Computed values

P substituting for Al at the coincidence interface of Al-terminated θ-CuAl2(001) with Ti(0001), solute coverage 1 atom per 1.08 nm², 3:15 coincidence cell, 15° rotation, Ti strained 0.1% and -3.6%; RPBE (remark: not checked against measurements; an idealized interface, with no sites tried inside the Ti; the partner has distorted; may depend strongly on the coverage; the interface was relaxed in a higher electronic state; the solute relaxes over 1 Å off that site); lowest segregation energy, referenced to a substitutional site in bulk CuAl2 (negative values favour segregation) -1.28 eV
W replacing Cu at the coincidence-site interface joining the Al-terminated (001) face of θ-CuAl2 to the (001) face of TiN, solute coverage 1 atom per 0.72 nm², 1:4 coincidence cell, 0° rotation, TiN strained 0.3% and 0.3%; RPBE (remark: not checked against measurements; an idealized interface, with no sites tried inside the TiN); lowest segregation energy, referenced to a substitutional site in bulk CuAl2 (negative values favour segregation) -0.75 eV